First-principles data

When MoReS₃Se (space group Pmm2) (under uniaxial strain of +1.6% in the [010] direction) is calculated with rev-vdW-DF2, the D(E) averaged from about 0.4 eV below to about 0.4 eV above E_F is 0.434 states/eV per atom, the E_strained − E_unstrained is 0.546 meV atom⁻¹ and the longitudinal stress in uniaxial tension (+) or compression (−) is 0.686 GPa.
When Hf3ZrS8 (space group P-3m1) (on the lattice of Hf3TiS8) is calculated with rev-vdW-DF2, the orientationally averaged effective hole mass (harmonic average) is 0.651 mₑ.